Simulation summary

HSEsol gives a Mg-on-Ga substitution (MgGa) in beta-gallium sesquioxide in C2/m (ground-state configuration in each charge state) (remark: the supercell may bias an open shell's anisotropy; not checked against measurements) a minimum principal component of the elastic dipole tensor for q = 0 (positive = expansive) of 2.8 eV, a P2 (q = 0), elastic dipole tensor eigenvalue with P1 ≤ P2 ≤ P3 (positive for expansion) of 5.0 eV and an elastic dipole tensor, max. principal value (q = 0, > 0 for expansion) of 5.9 eV.
r2SCAN predicts that Ag at an interstitial site (Ag_i) in β-trisilicon tetranitride in P6_3/m (ground-state configuration in each charge state) (remark: not checked against measurements) has a min eig(Pij), elastic dipole tensor, q = +1, EF − E_VBM = 0 (positive for expansion) of 1.7 eV, a P2 (principal elastic dipole components ordered P1 ≤ P2 ≤ P3, positive = expansive), q = +1, EF = E_VBM of 8.8 eV and a highest principal component of the elastic dipole tensor, P_max (charge state +1, Fermi level at the valence band maximum, positive for expansion of the host) of 8.8 eV.
r2SCAN predicts that an Ir-on-Zr substitution (IrZr) in monoclinic zirconium(IV) oxide (ground-state configuration in each charge state) (remark: the supercell may bias an open shell's anisotropy; not checked against measurements) has a minimum principal component of the elastic dipole tensor for q = 0 (positive = expansive) of -9.0 eV, a P2 (q = 0), elastic dipole tensor eigenvalue with P1 ≤ P2 ≤ P3 (positive for expansion) of -1.0 eV and an elastic dipole tensor, max. principal value (q = 0, > 0 for expansion) of 1.5 eV.
PBEsol predicts that a complex of a Ti vacancy defect and an In-on-Ti substitution (VTi–InTi) in C54 titanium disilicide in Fddd (at the global minimum of its migration energy profile) (remark: a rival form or path lies close; not checked against measurements) has a lowest principal elastic dipole moment (positive sign: defect expands the lattice) of 0.6 eV, an intermediate eigenvalue of the elastic dipole tensor (positive for lattice expansion) of 7.5 eV and a highest principal component of the elastic dipole tensor, P_max (positive for expansion of the host) of 11.3 eV.
DD-r2SCAN predicts that a complex of a N vacancy defect and a Zn-on-Al substitution (VN–ZnAl) in wurtzite aluminium nitride (ground-state configuration in each charge state) (remark: not checked against measurements) has a minimum principal component of the elastic dipole tensor for q = 0 (positive = expansive) of 0.1 eV, a P2 (q = 0), elastic dipole tensor eigenvalue with P1 ≤ P2 ≤ P3 (positive for expansion) of 1.6 eV and an elastic dipole tensor, max. principal value (q = 0, > 0 for expansion) of 2.3 eV.
DD-r2SCAN gives Hf on Al's site in theta-Al2O3 in C2/m (in its lowest form at each charge) (remark: not checked against measurements) a min eig(Pij), elastic dipole tensor, q = +1, EF − E_VBM = 0 (positive for expansion) of 12.6 eV, a P2 (principal elastic dipole components ordered P1 ≤ P2 ≤ P3, positive = expansive), q = +1, EF = E_VBM of 15.5 eV and a highest principal component of the elastic dipole tensor, P_max (charge state +1, Fermi level at the valence band maximum, positive for expansion of the host) of 17.5 eV.
HSE06 gives W at a substitutional site (WGe) in alpha-germanium (ground-state configuration in each charge state) (remark: the spin is unsure) a min eig(Pij), elastic dipole tensor, q = -1, EF − E_VBM = 0 (positive for expansion) of 1.5 eV, a P2 (principal elastic dipole components ordered P1 ≤ P2 ≤ P3, positive = expansive), q = -1, EF = E_VBM of 1.5 eV and a highest principal component of the elastic dipole tensor, P_max (charge state -1, Fermi level at the valence band maximum, positive for expansion of the host) of 3.0 eV.
r2SCAN predicts that an Au-on-Hf substitution (AuHf) in monoclinic hafnium(IV) oxide (ground-state configuration in each charge state) (remark: not checked against measurements) has a min eig(Pij), elastic dipole tensor, q = +1, EF − E_VBM = 0 (positive for expansion) of -8.2 eV, a P2 (principal elastic dipole components ordered P1 ≤ P2 ≤ P3, positive = expansive), q = +1, EF = E_VBM of 1.3 eV and a highest principal component of the elastic dipole tensor, P_max (charge state +1, Fermi level at the valence band maximum, positive for expansion of the host) of 8.4 eV.
HSE06 predicts that a complex of a F-on-O substitution and an Al-on-Ti substitution (FO–AlTi) in anatase titanium(IV) oxide (ground-state configuration in each charge state) (remark: not checked against measurements) has a minimum principal component of the elastic dipole tensor for q = 0 (positive = expansive) of -3.2 eV, a P2 (q = 0), elastic dipole tensor eigenvalue with P1 ≤ P2 ≤ P3 (positive for expansion) of -2.8 eV and an elastic dipole tensor, max. principal value (q = 0, > 0 for expansion) of -2.5 eV.
r2SCAN predicts that a complex of a Si vacancy defect and a S-on-Si substitution (VSi–SSi) in 4H-carborundum (at the global minimum of its migration energy profile) (remark: a rival form or path lies close; not checked against measurements) has a min eig(Pij), elastic dipole tensor, q = -2, EF − E_VBM = 0 (positive for expansion) of -8.5 eV, a P2 (principal elastic dipole components ordered P1 ≤ P2 ≤ P3, positive = expansive), q = -2, EF = E_VBM of -1.0 eV and a highest principal component of the elastic dipole tensor, P_max (charge state -2, Fermi level at the valence band maximum, positive for expansion of the host) of 5.3 eV.
DD-r2SCAN predicts that a complex of C at an interstitial site and Sn at a substitutional site (C_i–Sn_Si) in diamond cubic elemental silicon (ground-state configuration in each charge state) has a minimum principal component of the elastic dipole tensor for q = 0 (positive = expansive) of 0.6 eV, a P2 (q = 0), elastic dipole tensor eigenvalue with P1 ≤ P2 ≤ P3 (positive for expansion) of 11.7 eV and an elastic dipole tensor, max. principal value (q = 0, > 0 for expansion) of 23.4 eV.
HSE06 gives an O vacancy defect (VO) in C-type scandium sesquioxide (ground-state configuration in each charge state) (remark: not checked against measurements) a min eig(Pij), elastic dipole tensor, q = +2, EF − E_VBM = 0 (positive for expansion) of 1.0 eV, a P2 (principal elastic dipole components ordered P1 ≤ P2 ≤ P3, positive = expansive), q = +2, EF = E_VBM of 3.5 eV and a highest principal component of the elastic dipole tensor, P_max (charge state +2, Fermi level at the valence band maximum, positive for expansion of the host) of 6.1 eV.
DD-r2SCAN gives a Ni-on-Y substitution (NiY) in cubic yttrium sesquioxide (ground-state configuration in each charge state) (remark: the supercell may bias an open shell's anisotropy; not checked against measurements) a minimum principal component of the elastic dipole tensor for q = 0 (positive = expansive) of -18.1 eV, a P2 (q = 0), elastic dipole tensor eigenvalue with P1 ≤ P2 ≤ P3 (positive for expansion) of -11.4 eV and an elastic dipole tensor, max. principal value (q = 0, > 0 for expansion) of -9.1 eV.
r2SCAN predicts that a Pd-on-Al substitution (PdAl) in L12 scandium trialuminide (remark: not checked against measurements) has a lowest principal elastic dipole moment (positive sign: defect expands the lattice) of -2.3 eV, an intermediate eigenvalue of the elastic dipole tensor (positive for lattice expansion) of 0.1 eV and a highest principal component of the elastic dipole tensor, P_max (positive for expansion of the host) of 0.1 eV.
HSEsol predicts that an Al-on-Si substitution (AlSi) in α-quartz silicon(IV) oxide in P3_221 (ground-state configuration in each charge state) (remark: the supercell may bias an open shell's anisotropy; not checked against measurements) has a min eig(Pij), elastic dipole tensor, q = +1, EF − E_VBM = 0 (positive for expansion) of -1.1 eV, a P2 (principal elastic dipole components ordered P1 ≤ P2 ≤ P3, positive = expansive), q = +1, EF = E_VBM of 0.9 eV and a highest principal component of the elastic dipole tensor, P_max (charge state +1, Fermi level at the valence band maximum, positive for expansion of the host) of 5.7 eV.
HSE06 predicts that F at an interstitial site (F_i) in wurtzite gallium mononitride (at the global minimum of its migration energy profile) (remark: a rival form or path lies close; not checked against measurements) has a min eig(Pij), elastic dipole tensor, q = -1, EF − E_VBM = 0 (positive for expansion) of 9.4 eV, a P2 (principal elastic dipole components ordered P1 ≤ P2 ≤ P3, positive = expansive), q = -1, EF = E_VBM of 9.4 eV and a highest principal component of the elastic dipole tensor, P_max (charge state -1, Fermi level at the valence band maximum, positive for expansion of the host) of 12.0 eV.
r2SCAN predicts that Mg at an interstitial site (Mg_i) in indium gallium zinc oxide in P2/m (ordered cations, minimum-energy point on the diffusion path) (remark: not checked against measurements) has a min eig(Pij), elastic dipole tensor, q = +2, EF − E_VBM = 0 (positive for expansion) of 8.7 eV, a P2 (principal elastic dipole components ordered P1 ≤ P2 ≤ P3, positive = expansive), q = +2, EF = E_VBM of 15.4 eV and a highest principal component of the elastic dipole tensor, P_max (charge state +2, Fermi level at the valence band maximum, positive for expansion of the host) of 33.4 eV.
HSE06 gives F on O's site next to a vacancy of Zr in HfZrO4 in Pc (an ordered alloy, in its lowest form at each charge) (remark: not checked against measurements) a min eig(Pij), elastic dipole tensor, q = -1, EF − E_VBM = 0 (positive for expansion) of -2.2 eV, a P2 (principal elastic dipole components ordered P1 ≤ P2 ≤ P3, positive = expansive), q = -1, EF = E_VBM of 7.8 eV and a highest principal component of the elastic dipole tensor, P_max (charge state -1, Fermi level at the valence band maximum, positive for expansion of the host) of 15.3 eV.
HSE06 predicts that a complex of H at an interstitial site and H at an interstitial site (H_i–H_i) in zinc-blende indium monophosphide in F-43m (ground-state configuration in each charge state) has a minimum principal component of the elastic dipole tensor for q = 0 (positive = expansive) of 1.8 eV, a P2 (q = 0), elastic dipole tensor eigenvalue with P1 ≤ P2 ≤ P3 (positive for expansion) of 2.7 eV and an elastic dipole tensor, max. principal value (q = 0, > 0 for expansion) of 2.7 eV.
PBEsol gives an Ir-on-Cu substitution (IrCu) in khatyrkite (copper dialuminide) (remark: not checked against measurements) a lowest principal elastic dipole moment (positive sign: defect expands the lattice) of 2.6 eV, an intermediate eigenvalue of the elastic dipole tensor (positive for lattice expansion) of 2.6 eV and a highest principal component of the elastic dipole tensor, P_max (positive for expansion of the host) of 2.9 eV.
r2SCAN predicts that a complex of an As vacancy defect and a P-on-As substitution (VAs–PAs) in CuAu-I ordered GaInAs2 (ordered alloy, at the energy minimum of the migration path) (remark: a rival form or path lies close; not checked against measurements) has a min eig(Pij), elastic dipole tensor, q = +1, EF − E_VBM = 0 (positive for expansion) of -12.3 eV, a P2 (principal elastic dipole components ordered P1 ≤ P2 ≤ P3, positive = expansive), q = +1, EF = E_VBM of -6.4 eV and a highest principal component of the elastic dipole tensor, P_max (charge state +1, Fermi level at the valence band maximum, positive for expansion of the host) of 1.8 eV.
DD-r2SCAN predicts that a complex of an O vacancy defect and a Li-on-Zn substitution (VO–LiZn) in B4 zinc monoxide (ground-state configuration in each charge state) (remark: not checked against measurements) has a min eig(Pij), elastic dipole tensor, q = -1, EF − E_VBM = 0 (positive for expansion) of -11.3 eV, a P2 (principal elastic dipole components ordered P1 ≤ P2 ≤ P3, positive = expansive), q = -1, EF = E_VBM of -11.0 eV and a highest principal component of the elastic dipole tensor, P_max (charge state -1, Fermi level at the valence band maximum, positive for expansion of the host) of -7.0 eV.
r2SCAN predicts that a Mn-on-Co substitution (MnCo) in B20 cobalt monosilicide (remark: not checked against measurements) has a lowest principal elastic dipole moment (positive sign: defect expands the lattice) of 3.8 eV, an intermediate eigenvalue of the elastic dipole tensor (positive for lattice expansion) of 3.8 eV and a highest principal component of the elastic dipole tensor, P_max (positive for expansion of the host) of 4.1 eV.
HSE06 predicts that a Ru-on-Ge substitution (RuGe) in rutile germanium(IV) oxide in P4_2/mnm (ground-state configuration in each charge state) (remark: the supercell may bias an open shell's anisotropy; not checked against measurements) has a min eig(Pij), elastic dipole tensor, q = -1, EF − E_VBM = 0 (positive for expansion) of 5.8 eV, a P2 (principal elastic dipole components ordered P1 ≤ P2 ≤ P3, positive = expansive), q = -1, EF = E_VBM of 10.0 eV and a highest principal component of the elastic dipole tensor, P_max (charge state -1, Fermi level at the valence band maximum, positive for expansion of the host) of 14.9 eV.
HSE06 gives a zinc divacancy (VZn–VZn) in zinc-blende ZnS in F-43m (ground-state configuration in each charge state) (remark: the pair may not be bound; not checked against measurements) a min eig(Pij), elastic dipole tensor, q = -3, EF − E_VBM = 0 (positive for expansion) of -7.0 eV, a P2 (principal elastic dipole components ordered P1 ≤ P2 ≤ P3, positive = expansive), q = -3, EF = E_VBM of -4.9 eV and a highest principal component of the elastic dipole tensor, P_max (charge state -3, Fermi level at the valence band maximum, positive for expansion of the host) of -3.8 eV.